PbMgSeTe(11-20) slab (R3m), thickness t = 6.4 Å
functional: PBE
ionization energy: 4.65 eV

Cd2SSe(11-20) slab (P3m1), thickness t = 8.4 Å
functional: optB86b-vdW
ionization energy: 6.09 eV

HfSi4C5(100) slab (I-4), thickness t = 14.1 Å
functional: r2SCAN
ionization energy: 5.20 eV

LiAlO2 (P41212), (001) surface, 4.7 Å film
functional: LAK
ionization energy: 6.42 eV